optB88-vdW//rev-vdW-DF2 predicts that the reaction Cu(P(CH3)3)(acac)* → Cu(P(CH3)3)* + acac* on Al/Cu-terminated θ-CuAl2(101) (acac: acetylacetonate) (remark: the same calculation in rev-vdW-DF2 missed its lab check; no saddle, as the path falls straight to the products) has an energy of the highest point on the proposed path relative to the adsorbed reactant of 0.07 eV and an E_max of the proposed path vs. gas-phase reactant of -2.79 eV.
rev-vdW-DF2 predicts that the elementary step Al(CH₃)₃* → Al(CH₃)₂* + CH₃* on Ru(0001) at an O precoverage of 9.8 nm⁻² (lateral cell area: 1.02 nm²) (remark: this method missed its lab check on clean surfaces' barriers; an adsorbed state may be short-lived; no saddle, as the path falls straight to the products; the top lies below the separated reactants or products) has an energy of the highest point on the proposed path relative to the adsorbed reactant of -0.04 eV.
r2SCAN+rVV10//rev-vdW-DF2 gives the reaction Rh(C2H4)2(acac)* → Rh(C2H4)(acac)* + C2H4* on Rh(111) precovered with 5.1 C2H5 per nm² (1.57 nm² cell, acac: acetylacetonate) (remark: the same calculation in rev-vdW-DF2 missed its lab check on clean surfaces' barriers; the barrier may be too high, as the path starts above the reactants' lowest state; no saddle, and the path may rise further; the slab's lower magnetic state isn't used) an energy of the highest point on the proposed path relative to the adsorbed reactant of 1.21 eV and an E_max of the proposed path vs. gas-phase reactant of 0.42 eV.
r2SCAN+rVV10//rev-vdW-DF2 gives the reaction MoO2(acac)2* → MoO2(acac)* + acac* on Mo(111) (acac: acetylacetonate) (remark: the same calculation in rev-vdW-DF2 missed its lab check; no saddle, as the path falls straight to the products) an energy of the highest point on the proposed path relative to the adsorbed reactant of 0.17 eV.
rev-vdW-DF2 predicts that the reaction AlH3(N(CH3)3)* → AlH2(N(CH3)3)* + H* on Al-terminated Al3Ti(110) precovered with 10.0 Cl per nm² (1.4 nm² cell) (remark: this method missed its lab check on clean surfaces' barriers; the surface itself rearranges; an adsorbed state may be short-lived; it may split as it lands; the layer has a lower arrangement that the search missed; the layer rearranges into a higher form than its reference, and a lower one may exist; may include a further rebuilding of the surface; no saddle, and the path may rise further) has an energy of the highest point on the proposed path relative to the adsorbed reactant of 0.69 eV.
rev-vdW-DF2 gives decomposition of Al(CH₃)₂Br* to Al(CH₃)Br* + CH₃* on D0₂₃-structured (I4/mmm) ZrAl₃(110) with Al termination (remark: this method missed its lab check; no saddle, as the path falls straight to the products; the top lies below the separated reactants or products) an energy of the highest point on the proposed path relative to the adsorbed reactant of -0.04 eV and an E_max of the proposed path vs. gas-phase reactant of -1.56 eV.
rev-vdW-DF2 gives the reaction Si2Cl6* → 2 SiCl3* on Co/Si-terminated CoSi(100) precovered with 1.9 (EtCp) per nm² (1.56 nm² cell) (remark: this method missed its lab check on clean surfaces' barriers; the barrier may be far too high, as the top wasn't joined to the reactant; no saddle, as the path falls straight to the products) an energy of the highest point on the proposed path relative to the adsorbed reactant of 1.04 eV and an E_max of the proposed path vs. gas-phase reactant of -0.41 eV.
optB88-vdW//rev-vdW-DF2 predicts that AlH* → Al* + H* on Pt(111) (remark: the same calculation in rev-vdW-DF2 missed its lab check; no saddle, as the path falls straight to the products) has an energy of the highest point on the proposed path relative to the adsorbed reactant of 0.30 eV.
optB88-vdW//rev-vdW-DF2 predicts that the decomposition of surface-bound Ir(CH₂CHCH₂)₃ to surface-bound Ir(CH₂CHCH₂)₂(CH₂CHCH) and H on Ir(111) with 5.0 coadsorbed O atoms per nm² (lateral cell area: 1.61 nm²) (remark: the same calculation in rev-vdW-DF2 missed its lab check on clean surfaces' barriers; the barrier may be far too high, as the top wasn't joined to the reactant; the barrier may be too low, as DFT didn't follow the whole path; no saddle, as the path falls straight to the products) has an energy of the highest point on the proposed path relative to the adsorbed reactant of 0.40 eV.